Computed values

We ran DFT-PBEsol on a 2D sheet of H₃OBr (remark: doubtful) and found that its ionization energy is 7.72 eV. When FrK₂NbO₄ (I4̄2m) is calculated with DFT-HSE06, the calculated smallest direct gap is 5.076 eV. We ran DFT-PBEsol on the neutral point defect Liᵢ in Ga₃Al₅N₇As (Cm) (supercell of 32 atoms) and found that its density of states within about 0.4 eV of the Fermi level is 0.105 states/eV per atom. We ran r2SCAN+rVV10 on the point defect Sb_Se in AgSe₂NbO₇ (Cmcm) (1 out of 8) (remark: doubtful: it includes the strain energy of another functional's geometry) and found that its substitution energy is -0.87 eV. We ran optB88-vdW on a neutral Rh vacancy (11-fold site) in SrRh6SbAs3 (P-6m2) (33-atom cell) and found that its density of states within about 0.4 eV of the Fermi level is 0.510 states/eV per atom. We ran DFT-PBEsol on Fe₃CoPtNi (P4mm) and found that its density of states within about 0.2 eV of the Fermi level is 0.969 states/eV per atom, its spin polarisation near the Fermi level is -63.94 % and its largest spin moment on one atom is 2.755 μB. When SrCa₈Pd₆ (R3̄) is calculated with r2SCAN-L, the density of states within about 0.4 eV of the Fermi level is 0.461 states/eV per atom. When the neutral point defect V_S (site 4 of 4) in Cu₄MnSi₂S₇ (P1) (supercell of 28 atoms) is calculated with HLE17, the net spin moment of the cell is 9.991 μB and the largest spin moment on one atom is 4.499 μB. We ran AM05 on the neutral point defect V_K in KCaAs (P4/nmm) (supercell of 24 atoms) and found that its net spin moment of the cell is 0.992 μB and its largest spin moment on one atom is 0.381 μB. When Hf₂Rh₆C (Fm3̄m) is calculated with DFT-PBEsol, the bulk modulus is 257 GPa. When the (100) surface of Ti5In2Sn (I4/mmm) (4.1 Å film) is calculated with DFT-r2SCAN, the work function is 4.20 eV. We ran MACE-MPA-0 (machine-learned potential) on the point defect In_Cr in CrWN₂ (Cm) (1 out of 8) and found that its substitution energy is 2.87 eV. When the Ta₂TiO₆ (001) surface (P4₂/mnm) (17.8 Å thick film) is calculated with DFT-r2SCAN, the mean distance to the nearest neighbour is 1.957 Å, the distance between the film's outermost nuclei is 16.64 Å and the shortest distance between two atoms is 1.875 Å. When the (001) surface of GaTaO4 (C2/m) (6.4 Å film) is calculated with DFT-PBEsol, the surface energy is 0.51 J/m2. When the aluminum diboride (101̄1) surface (P6/mmm) (6.1 Å thick film) is calculated with DFT-HSE06 (remark: doubtful: it includes the strain energy of another functional's geometry), the surface energy is 1.84 J/m2. We ran vdW-DF-cx on the (110) surface of WNi3Zn2 (P4/mmm) (7.5 Å film) (remark: doubtful: it includes the strain energy of another functional's geometry) and found that its surface energy is 2.51 J/m2. When Cr₂Ti₂NbN₅ (I4mm) is calculated with DFT-r2SCAN (remark: not the ground state), the lattice constant a is 3.013 Å and the lattice constant c is 21.17 Å. When the neutral point defect V_Hg in Ba₂HgPSb (P1̄) (pure-element reservoirs, 30-atom supercell) is calculated with DFT-r2SCAN, the formation energy is 1.38 eV. We ran DFT-PBEsol on the neutral point defect V_Zr (site 1 of 2) in Zr₂Ti₂CrN₅ (R3m) (supercell of 40 atoms) and found that its density of states within about 0.4 eV of the Fermi level is 0.335 states/eV per atom, its spin polarisation near the Fermi level is -5.56 %, its net spin moment of the cell is 7.852 μB and its largest spin moment on one atom is 1.939 μB. When BaSrAs₄F₁₆ (C2/m) is calculated with rev-vdW-DF2 (remark: doubtful: the cell and its end members may not have kept one structure), the energy of mixing from BaAs2F8 and SrAs2F8 in the C2/m structure is 4.846 meV/atom. We ran DFT-r2SCAN on the Hf₃TiBi₂P₂ (112̄0) surface (P3m1) (7.5 Å thick film) and found that its mean distance to the nearest neighbour is 2.570 Å, its distance between the film's outermost nuclei is 6.499 Å and its shortest distance between two atoms is 2.375 Å. When Al substituting for Ti in CaTi2O4 (Cmcm) (1 in 12) is calculated with DFT (LDA), the density of states within about 0.4 eV of the Fermi level is 0.406 states/eV per atom. We ran PBEsol0 on the point defect As_Ga in pyroxene-type BiGaO₃ (12.5% As-doped) and found that its calculated widest gap near the Fermi level is 2.774 eV and its calculated gap between filled and empty levels is 2.774 eV. We ran DFT-PBEsol on the neutral point defect V_Cd in β-UCdO₄ (pure-element reservoirs, 24-atom supercell) and found that its formation energy is 5.16 eV. When ZrV₂Mn (Immm) is calculated with DFT-HSE06, the density of states within about 0.4 eV of the Fermi level is 0.674 states/eV per atom. When the (11-20) surface of Sc4C2SSe (P-6m2) (5.2 Å film) is calculated with MACE-MPA-0 (machine-learned potential), the surface energy is 1.59 J/m2. When a neutral Sc-on-In antisite in Sc4Pd2AgIn (R-3m) (32-atom cell, from the pure elements) is calculated with DFT-PBEsol, the formation energy is 1.68 eV. We ran DFT-r2SCAN on the RhPt₃Sb₈ (0001) surface (R3̄) (3.7 Å thick film) and found that its surface energy is 0.67 J/m2. When the point defect N_C (site 2 of 2) in Ti₄C₃S (P6₃/mmc) (5.56% N-doped) is calculated with DFT-r2SCAN, the density of states within about 0.4 eV of the Fermi level is 0.308 states/eV per atom. When the point defect Sb_Sn in AgBiSnS₄ (Imma) (1 out of 4) is calculated with SCAN+rVV10 (remark: doubtful: it includes the strain energy of another functional's geometry), the substitution energy is 0.97 eV. We ran DFT-HSE06 on the neutral point defect V_Hf in Hf₂ZrTiN₂ (Amm2) (supercell of 24 atoms) and found that its density of states within about 0.4 eV of the Fermi level is 0.398 states/eV per atom. When the Co₄PdAl₅ (101) surface (P4/mmm) (5.5 Å thick film) is calculated with LDA+SOC, the net magnetic moment is 0.27 μB/atom.